Calculated properties

[CCSD(T)//ωB97X-D3(BJ)] the gas-phase protolysis MoBr4 + CH3OH → Mo(CH3O)Br3 + HBr (remark: the same calculation in ωB97M-V missed its lab check on transition metals' reaction enthalpies): molar reaction enthalpy Δ_rH at T = 298 K = 19.8 kJ mol⁻¹
[hybrid DFT (HSE06)] wurtzite beryllium oxide (P63mc, hexagonal), boron interstitial defect (B_i), most stable configuration on the diffusion path (remark: depends on the cell's size; not checked against measurements): P_min (q = +3, E_F at VBM), lowest principal value of the elastic dipole tensor P_ij (P > 0 for expansion) = 0.2 eV, intermediate principal value of the force dipole tensor (elastic dipole, positive for dilation of the crystal) in the +3 charge state, E_F at the valence band top = 3.9 eV, largest eigenvalue of the defect force-dipole tensor at charge +3, with the Fermi level at the valence band edge (positive when the defect expands the lattice) = 21.1 eV
[hybrid DFT (HSE06)] V_Ge center in the near-interface region of SiO2-on-Si0.75Ge0.25(110) with Si0.75Ge0.25 strained in plane to Si, z = 4.8 Å into Si0.75Ge0.25, with z = 0 at interface 1, site surrounded by 1 Ge and 3 Si nearest neighbours (remark: one site in one model): net spin moment, q = -2 = 0.00 μ_B, nearest Si–Si spacing across the vacancy for q = -2 = 2.47 Å
[DFT (r2SCAN)] Ni2Si (dinickel silicide) (Pnma, orthorhombic), He bound to the Si vacancy, He adjacent to 10 Ni, incl. Si vacancy formation, μ_He from He(g), μ_Si from pure Si (remark: not checked against measurements): dissolution energy neglecting zero-point vibrations = 4.17 eV, dissolution energy including zero-point vibrational energy = 4.25 eV
[DD-PBE0 on HSE06 geometries] cubic Y2O3 (Ia-3), Zn on Y's site, charge -2, spin 1/2, on the Y site with 6 O at a mean 2.28 Å, about C1 symmetry (remark: this charge is never the stable one): net unpaired spin on all oxygen atoms combined = 0.38 electrons, net unpaired spin on all yttrium atoms combined = 0.28 electrons, net unpaired spin on all zinc atoms combined = 0.34 electrons
[hybrid DFT (HSE06)] AlIn3As4 (P-43m, cubic), substitutional silver impurity at the aluminum site (Ag_Al), chemically ordered alloy (remark: spin-orbit coupling matters here, and is left out; less sure for a partly filled d or f shell): double acceptor level (-/2-) above E_v = 0.50 eV, double acceptor level (-/2-) below E_c = 0.54 eV
[hybrid DFT (HSE06)] alpha-aluminum oxide, calcium-lanthanum pair (Ca_Al–La_Al), charge state 0, total spin 1/2, approximate point group C1: net unpaired spin on all aluminum atoms combined = -0.01 electrons, net unpaired spin on all calcium atoms combined = 0.00 electrons, net unpaired spin on all lanthanum atoms combined = 0.03 electrons, net unpaired spin on all oxygen atoms combined = 0.98 electrons
[transition-state theory on HSE06-D3(BJ)//r2SCAN+rVV10] H/Si(100)-(2×1) with one H at each end of every dimer, reaction Si-H* + Ti(C5Me5)(OMe)3 → Si-Ti(C5Me5)(OMe)2* + MeOH (ligand exchange on a hydrogen-ended surface), simulation cell of area 1.18 nm² (remark: not checked against measurements; the products lie above the transition state; the saddle may be that of another motion): log10(k/s⁻¹) from the adsorbed state at 100 °C = -2.6, log10(k/s⁻¹) from the adsorbed state at 200 °C = 0.6, log10(k/s⁻¹) from the adsorbed state at 300 °C = 2.7, log10(k/s⁻¹) from the adsorbed state at 400 °C = 4.2
[HSE06-D3//r2SCAN+rVV10] SiMe4 adsorbed on amorphous HfO2 with 6.7 F per nm², non-dissociative adsorption, θ = 0.84 nm⁻² (remark: not checked against measurements; one small patch, and a learned potential made the glass; the surface is metastable, as it has a lower form): adsorption energy, negative when adsorption is favourable = -0.83 eV
[hybrid DFT (HSE06)] hexagonal lanthana, substitutional strontium impurity at the lanthanum site (Sr_La), total magnetization (μB): 1 for q = 0, 0 for q = -1 (remark: the same atoms are lower as another defect; from an extrapolated curve; such values missed their lab check): energy released on relaxing charge state 0 from the equilibrium geometry of charge state -1 to its own = 0.97 eV, Huang–Rhys factor for lattice relaxation after the charge-state change -1 → 0, evaluated in charge state 0 = 37
[PBEsol ΔSCF on r2SCAN+rVV10 geometries] AlN(0001), with three F for every four top Al atoms, C atom (bonded to 3 H and N; C-N 1.50 Å) of intact adsorbed HNMe2, coverage 1.00 per nm² (remark: not checked against measurements; the slab has an unscreened polarization field; a bond of the surface opens): carbon 1s core-electron binding-energy shift relative to C bonded to 3 H and N in gaseous HNMe2 = -0.38 eV
[RPBE//rev-vdW-DF2] CH3O adsorbed on Ru(0001) with an O precoverage of 5.9 nm⁻², A = 1.02 nm² (remark: the same calculation in rev-vdW-DF2 missed its lab check on clean surfaces): E_f [CH4(g)/H2O(g)/H2(g) reference] = 1.54 eV, change in adsorption energy relative to the clean surface (positive = weaker binding) = 0.36 eV
[HSE06 ΔSCF] HfO2/SiO2 on (001) Si0.5Ge0.5 coherently strained to silicon, O atom (bonded to 2 Si at 1.61 to 1.63 Å with an angle of 147°; 2.6 Å into the amorphous SiO2 from the Si0.5Ge0.5/SiO2 interface at the channel's lower face) in a stack (remark: atoms' shifts narrowly missed their lab check; one small model of the interface; the alloy is an ordered stand-in): O 1s CLS (ref. mean BE inside a-SiO2 on the upper channel surface) = -0.06 eV
[hybrid DFT (HSE06)] zinc blende SiGe, substitutional nickel impurity at the silicon site (Ni_Si), an ordered alloy, charge -2, spin 1, about C3v symmetry, nucleus: Si with 4 Ge at 2.38 to 2.41 Å, 4.02 Å from the atom with the most spin, mean of 3 alike (remark: rough, as it's sensitive to the k-mesh; the isotropic part lacks core polarization): ²⁹Si principal hyperfine coupling constant (smallest in magnitude) = 4.27 MHz, intermediate-magnitude principal value of the ²⁹Si hyperfine tensor = 4.38 MHz, ²⁹Si principal hyperfine coupling constant of largest magnitude = 4.81 MHz
[RPBE ΔSCF on r2SCAN+rVV10 geometries] bare Cu(100) slab, C atom (bonded to O and 2 C, and to Cu of the surface; one of 2 alike) of intact adsorbed acetylacetone (enol), areal coverage of 0.99 per square nanometer (remark: not checked against measurements): core-level C 1s binding-energy shift (relative to C bonded to O and 2 C in gaseous Hacac, C-O 1.25 Å, C-C 1.43 to 1.50 Å, after adding the adsorbate-free surface's work function) = -3.22 eV
[DFT (r2SCAN)] cubic diamond (carbon), beryllium-silicon pair (Be_C–Si_C), energetically preferred configuration in each charge state (remark: the pair may not be bound): P_min (q = -2, E_F at VBM), lowest principal value of the elastic dipole tensor P_ij (P > 0 for expansion) = 34.0 eV, intermediate principal value of the force dipole tensor (elastic dipole, positive for dilation of the crystal) in the -2 charge state, E_F at the valence band top = 37.0 eV, largest eigenvalue of the defect force-dipole tensor at charge -2, with the Fermi level at the valence band edge (positive when the defect expands the lattice) = 37.0 eV